Simulation summary

With LAK on r2SCAN geometries, we obtain for a Zn atom (neighbours O at 1.96, 1.99, 2.00 and 2.02 Å; nearest metal Ga at 2.94 Å; 4.1 Å from the defect) at interstitial H (charge 0; as H on metal; nearest metals Zn at 1.7 Å, Zn at 1.7 Å, Zn at 2.4 Å, Ga at 3.0 Å and Ga at 3.3 Å) in amorphous Ga-Zn oxide (Ga:Zn = 1:5) (remark: a learned potential made the glass; this form is never the stable one in HSE06) an atomic s spin population ρs in the PAW sphere of -0.002 electrons, a p-orbital spin population in the atom's PAW sphere of 0.000 electrons and a d-orbital spin population in the atom's PAW sphere of 0.007 electrons.
With PBE0-D3(BJ)//ωB97X-D3(BJ), we obtain for dissociative electron ionisation of an isolated SiHFI2 molecule giving neutral SiHFI, I⁺ and 2 outgoing electrons (remark: not checked against measurements) an Eth (thermochemical, 0 K) of 13.49 eV.
Calculations on HfCp(NMe2)3 adsorbed on amorphous SiO2 with 4.1 OH per nm² (molecular adsorption, coverage 0.69 nm⁻²) with ωB97M-V//r2SCAN+rVV10 (remark: the same calculation in r2SCAN+rVV10 missed its lab check; one small patch, and a learned potential made the glass; the surface is metastable, as it has a lower form; at best metastable, as a reacted form is lower in r2SCAN+rVV10) yield an Ead (negative values indicate attraction to the surface) of -1.29 eV.
Calculations on solid Ni(C14H23)2 (C14H23 has SMILES CC(C)c1cc(C(C)C)c(C(C)C)[cH-]1) (molecular solid crystallizing in P-1, primitive cell containing 1 formula unit) with rev-vdW-DF2 yield a ρ_calc of 1.207 g cm⁻³ and a lowest optic mode frequency at the Brillouin-zone centre of 30 1/cm.
With HSE06 ΔSCF on r2SCAN geometries, we obtain for the nearest metal to an H on metal at interstitial H (charge -1) in amorphous 3:2:1 indium-gallium-zinc oxide (remark: not checked against measurements; a learned potential made the glass; some sites aren't minima in HSE06; most sites probably have a lower form) a 1σ of the In 3d CLS (N = 4 sites with In as that atom) of 0.25 eV.
With HSE, we obtain for Mo_i in aluminium antimonide (AlSb) (F-43m) (remark: a lower state may be missing; spin-orbit coupling matters here, and is left out; less sure for a partly filled d or f shell; this method missed its lab check) an E(0/1+) - E_VBM of 0.53 eV and an E_CBM - E(0/1+) of 1.23 eV.
Calculations on the gas-phase dissociative electron attachment e⁻ + ZnBr2 → ZnBr + Br⁻ with r2SCAN-D4//ωB97X-D3(BJ) (remark: not checked against measurements) yield an Eth (thermochemical, 0 K) of 0.50 eV.
With r2SCAN+rVV10, we obtain for F_S in free-standing monolayer 1T-ZrS2 (remark: depends on the cell's size; not checked against measurements) a zero-charge formation energy from gaseous F2 and α-S of -2.29 eV.